Q: What does SCAN+rVV10 give for BaCuBSe3(001) surface in #12 (14.1-Å-thick slab) (remark: doubtful: it includes the strain energy of another functional's geometry)?
A: The E_surf is 0.25 J/m^2.

Task: estimate the r2SCAN result for ZrTiMn4(10-10) surface in #164 (4.1-Å-thick slab) (remark: doubtful: it includes the strain energy of another functional's geometry).
Answer: E_surf 2.00 J/m^2

Task: estimate the PBEsol result for W3Cr2(101) surface in #123 (11.9-Å-thick slab).
Answer: E_surf 3.90 J/m^2

Q: What does r2SCAN give for Y3Ag2In(101) surface in #123 (10.3-Å-thick slab)?
A: The E_surf is 1.25 J/m^2.

Task: estimate the SCAN+rVV10 result for Ca2PtAu(110) surface in #11 (10.2-Å-thick slab) (remark: doubtful: it includes the strain energy of another functional's geometry).
Answer: E_surf 1.25 J/m^2

Task: estimate the PBEsol result for MgAg8In2(100) surface in #12 (21.5-Å-thick slab).
Answer: E_surf 0.95 J/m^2

Q: What does EAM (force field) give for the (100) surface of Co2Pd6Ni in Fmmm (3.8 Å film)?
A: The E_surf is 1.75 J/m^2.

Task: estimate the HSE06 result for Pd3ZnIn2(101) surface in #123 (9.0-Å-thick slab) (remark: doubtful: it includes the strain energy of another functional's geometry).
Answer: E_surf 1.33 J/m^2

Q: What does HSE06 give for ZrNbN(110) surface in #129 (9.3-Å-thick slab) (remark: doubtful: it includes the strain energy of another functional's geometry)?
A: The E_surf is 1.93 J/m^2.

Task: estimate the r2SCAN+SOC result for Au5Ag2(001) surface in #15 (3.7-Å-thick slab) (remark: doubtful: it includes the strain energy of another functional's geometry).
Answer: E_surf 1.11 J/m^2

Q: What does GAM give for the (110) surface of CuInSn in F-43m (13.4 Å film) (remark: doubtful: it includes the strain energy of another functional's geometry)?
A: The E_surf is 0.37 J/m^2.

Q: What does PBEsol give for the (101) surface of BaCaAsF in P4/nmm (8.4 Å film) (remark: doubtful: the cells may differ in a second way, such as a distortion that only some of them made, so their differences needn't come from the stated change)?
A: The E_surf is 0.43 J/m^2.

Q: What does WC give for KInSe(110) surface in #63 (11.8-Å-thick slab) (remark: doubtful: it includes the strain energy of another functional's geometry)?
A: The E_surf is 0.48 J/m^2.

Task: estimate the LDA result for La2Sc(10-10) surface in #155 (7.1-Å-thick slab) (remark: doubtful: it includes the strain energy of another functional's geometry).
Answer: E_surf 1.00 J/m^2

Q: What does PBEsol give for the (100) surface of Rb2NbO3F in I4mm (4.0 Å film)?
A: The E_surf is 0.44 J/m^2.

Task: estimate the PET-MAD-S 1.6 (machine-learned potential) result for the (100) surface of SrRhBi in P21/m (10.9 Å film).
Answer: E_surf 0.52 J/m^2

Q: What does PBEsol give for Co2NiAl(100) surface in #119 (5.4-Å-thick slab)?
A: The E_surf is 2.59 J/m^2.

Task: estimate the PBEsol result for ZrIn3(100) surface in #139 (10.6-Å-thick slab).
Answer: E_surf 1.30 J/m^2

Q: What does r2SCAN+rVV10 give for YNi2Al2(100) surface in #139 (7.9-Å-thick slab)?
A: The E_surf is 1.84 J/m^2.

Q: What does HSE06 give for the (111) surface of Sc2Ir6B in Fm-3m (18.4 Å film) (remark: doubtful: it includes the strain energy of another functional's geometry)?
A: The E_surf is 2.74 J/m^2.

Q: What does PBEsol give for the (110) surface of MoIr2Al in P4/mmm (8.0 Å film)?
A: The E_surf is 3.08 J/m^2.

Q: What does PBEsol give for VIr2Zn(110) surface in #123 (5.9-Å-thick slab)?
A: The E_surf is 2.79 J/m^2.

Task: estimate the PBEsol result for IrAl2(001) surface in #63 (7.1-Å-thick slab).
Answer: E_surf 1.90 J/m^2

Task: estimate the optB88-vdW result for MgHfZn(100) surface in #129 (6.4-Å-thick slab) (remark: doubtful: it includes the strain energy of another functional's geometry).
Answer: E_surf 1.41 J/m^2